Calculated properties

At the r²SCAN level, K on Al's site in Ni2Al3 (P-3m1) (the lowest of the inequivalent sites, rich limits set by the pure elements or spontaneous vacancies, ignoring other compounds) (remark: not checked against measurements) shows a dissolution energy of K from bulk K (Ni-rich) of 4.39 eV and a dissolution energy of K from bulk K (Al-rich) of 5.45 eV.

At the PBEsol on r²SCAN geometries level, a substitutional Ti impurity at the Al site (Ti(Al)) in OsAl (Pm-3m) (remark: not checked against measurements) shows a dissolution energy of Ti with elemental bulk Ti and Al as reference states of -0.90 eV.